First-principles data

Crystal & Space group & System & Method & Result \\
\hline
lanthanum indium hydride (LaInH$_6$) & R$\bar{3}$m, no. 166 & lattice parameters set to LaRhH$_6$ values & r2SCAN meta-GGA & average distance from each atom to its closest neighbor 1.934 Å; avg. NN distance at the In site (6 neighbors) 1.850 Å \\
scandium copper oxide (Sc$_3$CuO) & Cmcm, no. 63 & +2% [100] uniaxial strain, lateral dimensions fixed & r2SCAN meta-GGA & average distance from each atom to its closest neighbor 2.365 Å; smallest first-neighbour distance of scandium 2.263 Å; d$_{max}$ from Sc to its first coordination shell 2.285 Å \\
calcium magnesium cadmium selenide (CaMg$_2$CdSe$_4$) & Fmmm, no. 69 & lattice parameters set to CaMg$_2$MnSe$_4$ values & HSE06 hybrid DFT & average distance from each atom to its closest neighbor 2.748 Å; avg. NN distance at the Cd site (6 neighbors) 2.776 Å \\
MnPd2In & Fm-3m & +3% biaxial strain in the (001) plane, other dimensions held & DFT (PBEsol) & average distance from each atom to its closest neighbor 2.786 Å; smallest first-neighbour distance of indium 2.786 Å; d$_{max}$ from In to its first coordination shell 2.786 Å \\
lead tin selenide (Pb$_4$Sn$_3$Se$_7$) & R3m, no. 160 & lattice parameters set to Pb$_4$Sn$_3$S$_7$ values & r2SCAN meta-GGA & average distance from each atom to its closest neighbor 2.944 Å; avg. NN distance at the Se site (6 neighbors) 2.958 Å \\
C$_9$H$_5$N & P$\bar{1}$, no. 2 & +1.5% (001) biaxial strain, out-of-plane dimension fixed & r2SCAN+D3(BJ) & average distance from each atom to its closest neighbor 1.148 Å; smallest first-neighbour distance of hydrogen 1.081 Å; d$_{max}$ from H to its first coordination shell 1.085 Å \\
Ti-Nb-Al compound Ti$_6$NbAl$_5$ & P2/m, no. 10 & [100], [010] shear strain component = +1.5% & r2SCAN meta-GGA & average distance from each atom to its closest neighbor 2.767 Å; smallest first-neighbour distance of aluminum 2.758 Å; d$_{max}$ from Al to its first coordination shell 3.027 Å \\
TaW2Ru & Fm-3m & on the lattice of TaW2Ag & r2SCAN meta-GGA & average distance from each atom to its closest neighbor 2.789 Å; avg. NN distance at the Ru site (8 neighbors) 2.789 Å \\